{"formula": "amorphous HfO2 with 6.7 OH/nm²", "case": "reaction O-H* + Hf(NMe2)4 → O-Hf(NMe2)3* + HNMe2 (Hf(NMe2)4 = tetrakis(dimethylamido)hafnium) at a full inhibitor layer of aniline (bound by aniline + OH* → C6H6N* + H2O; 4.2 per nm²), less one molecule per cell,, cell footprint 1.19 nm²", "xc": "r2SCAN+rVV10", "remark": "a surface atom is drawn up, over an unknown barrier; an unconfirmed saddle; one patch of a glass that a learned potential made", "Bader charge of the reacting O atom at the transition state [e]": -1.30, "Bader charge of the reacting H atom at the transition state [e]": 0.58, "Bader charge of the reacting Hf atom at the transition state [e]": 2.45, "Bader charge of the reacting N atom at the transition state [e]": -1.27}
{"formula": "cubic AsB", "case": "B vacancy defect, ground-state configuration in each charge state", "xc": "hybrid DFT (HSE06)", "remark": "the spin is unsure; not checked against measurements", "change in formation energy at a hydrostatic volume change of -1.5% (charge 0) [meV]": -12, "change in formation energy at a hydrostatic volume change of +1.5% (charge 0) [meV]": 1, "change in formation energy at -2% biaxial strain in the (001) plane in the most favourable orientation (charge 0) [meV]": -67, "change in formation energy at +2% biaxial strain in the (001) plane in the most favourable orientation (charge 0) [meV]": -40, "change in formation energy at -1% strain under uniaxial stress along [110] in the most favourable orientation (charge 0) [meV]": -10, "change in formation energy at +1% strain under uniaxial stress along [110] in the most favourable orientation (charge 0) [meV]": -3}
{"formula": "non-crystalline Si3N4 with 4.3 surface NH2 and 4.3 surface NH per square nanometer", "case": "reaction Ru(chd)(CO)3 → Ru(chd)(CO)2* + CO (Ru(chd)(CO)3 = tricarbonyl(1,3-cyclohexadiene)ruthenium), cell footprint 1.16 nm²", "xc": "r2SCAN+rVV10", "remark": "this method missed its lab check on barriers; its edge-sharing tetrahedra may be unusually reactive; one patch of a glass that a learned potential made; the slab has a lower form", "activation barrier (from the adsorbed state) [eV]": 1.63, "transition-state energy (relative to the separated reactants) [eV]": 0.83}
{"formula": "CHC* → CH* + C* on Ru(10-15)", "xc": "optB88-vdW//rev-vdW-DF2", "remark": "not checked against measurements", "reaction energy (each species adsorbed separately) [eV]": 0.26}
{"formula": "amorphous SiO2 with 4.1 OH/nm²", "case": "reaction [C2H3O2]* + TiCl4 → Cl* + [C2H3O2]TiCl3 at a full inhibitor layer of acetic acid (bound by AcOH + OH* → C2H3O2* + H2O; 3.4 per nm²), in-plane cell area 1.45 nm², pressure of the gas 10 Pa", "xc": "transition-state theory on optB88-vdW//r2SCAN+rVV10", "remark": "not checked against measurements; an unconfirmed saddle; one patch of a glass that a learned potential made; the separated products may be too high; the slab has a lower form; with estimated vibrations", "log10 of the net rate per site in s⁻¹, ignoring competing reactions (150 °C)": -6.8, "log10 of the net rate per site in s⁻¹, ignoring competing reactions (250 °C)": -5.7, "log10 of the net rate per site in s⁻¹, ignoring competing reactions (350 °C)": -4.8}
{"formula": "a free-standing (001) film of 10 cation layers cut from rutile (P42/mnm) TiO2", "case": "2×2 cell, with 8 H2O taken up on each face per 84 Å² cell", "xc": "r2SCAN+rVV10", "remark": "this method missed its lab check", "surface energy (mean of both faces, relative to the crystal and free H2O at 0 K) [J/m2]": -0.31, "energy change from the bare film (per H2O taken up, negative if favorable) [eV]": -1.298}
{"formula": "Cd-doped polar orthorhombic ZrO2 (Pca2₁) with Cd on 6.25% of cation sites and charge-compensating vacancies on 3.12% of O sites", "case": "mechanically free, single Zr30Cd2O62 SQS, monodomain, long axis as 1, polarization as 3, sign of P taken from the fluorite reference", "xc": "DFT-LDA", "remark": "not checked against measurements", "elastic constant C11 [GPa]": 361, "elastic constant C22 [GPa]": 357, "elastic constant C33 [GPa]": 358, "elastic constant C23 [GPa]": 131, "elastic constant C13 [GPa]": 130, "elastic constant C12 [GPa]": 157}
{"formula": "zinc-blende CSi", "case": "Fe dopant on a Si site, using elemental reference phases for the atomic chemical potentials", "xc": "hybrid DFT (HSE06)", "remark": "a hybrid suits this metal reservoir poorly; not checked against measurements", "formation energy with Fermi level in mid gap [eV]": 3.77, "most stable charge with Fermi level in mid gap [e]": -1, "formation energy with Fermi level at valence band top (charge +2) [eV]": 3.20, "formation energy with Fermi level at valence band top (charge +1) [eV]": 3.30, "formation energy with Fermi level at valence band top (charge 0) [eV]": 3.88, "formation energy with Fermi level at valence band top (charge -1) [eV]": 4.89}
{"formula": "Hf(NH)F3 on the mixed hafnium/nitrogen-terminated HfN (100) surface", "xc": "RPBE//rev-vdW-DF2", "remark": "the same calculation in rev-vdW-DF2 missed its lab check", "formation energy (against Hf(s), HF(g), NH3(g) and H2(g)) [eV]": -7.48}
{"formula": "bare Cu(111)", "case": "reaction HfCp(NMe2)3 → C11H22HfN3* + H* (by C-H scission; HfCp(NMe2)3 = (cyclopentadienyl)tris(dimethylamido)hafnium) at a full inhibitor layer of CF3COOH (bound by CF3COOH → C2O2F3* + ½ H2; 6.1 per nm²), 1.48 nm² cell, gas at 10 Pa", "xc": "transition-state theory on r2SCAN+rVV10", "remark": "not checked against measurements; a higher saddle may lie on the way; a surface atom is drawn up, over an unknown barrier; an unconfirmed saddle; assumes that the H is carried off; the adsorbed precursor is ionized, so this holds only at about one per cell; the inhibitors move aside, over an unknown barrier; with estimated vibrations", "log10 of the net rate per site in s⁻¹, ignoring competing reactions (150 °C)": -24.4, "log10 of the net rate per site in s⁻¹, ignoring competing reactions (250 °C)": -20.2, "log10 of the net rate per site in s⁻¹, ignoring competing reactions (350 °C)": -17.4}
{"formula": "the reactant complex of the gas-phase reaction Hf(CH3O)3Cp + Si(OH)(NH2)3 → Hf(OSi(NH2)3)(CH3O)3 + CpH", "case": "singlet; second reactant: a molecular model of a silanol on nitride; surface modeled: silicon nitride", "xc": "ωB97X-D3(BJ)", "H-C distance (bond that the reaction forms) [Å]": 4.36, "H-C Mayer bond order (bond that the reaction forms)": 0.00}
{"formula": "gas-phase reaction CrCp2 → CrCp + Cp", "xc": "PBE0-D3(BJ)", "remark": "not checked against measurements; a ground state's spin is unsure", "bond dissociation enthalpy at 298 K [kJ/mol]": 365.6, "reaction entropy at 298 K and 1 bar [J/(mol K)]": 209}